Calculated properties

At the HSE06 level, the (110) surface of MgAgSn in F-43m (18.2 Å thick) shows a work function of 4.26 eV.

At the LDA level, the (110) surface of Ta4NbW in P4/mmm (6.9 Å thick) shows a work function of 4.94 eV.